Computed values

Rh_i in amorphous LaAlO3, in the +1 charge state, mean over the most stable site of each cell
functional: r²SCAN
remark: this method missed its lab check; a learned potential made the glass
distance from Rh to its nearest atom: 2.04 Å